* tetragonal Mg3Sc2Os (space group P4/mmm): HSE06 lowest ω_opt(Γ) (< 0 if imaginary) 90.40 cm⁻¹
* orthorhombic MgHg4STe4 (space group Imm2): PBEsol incompressibility 43 GPa
* In2H2O2SeS (space group Pm): PBEsol (remark: without LO-TO splitting) highest phonon wavenumber at q = 0 (without LO–TO splitting) 3300 cm⁻¹
* tetragonal Na2BaSrSb2 (space group P-4m2), keeping the Na2BaSrAs2 lattice: r2SCAN (remark: without LO-TO splitting) highest phonon wavenumber at q = 0 (without LO–TO splitting) 192 cm⁻¹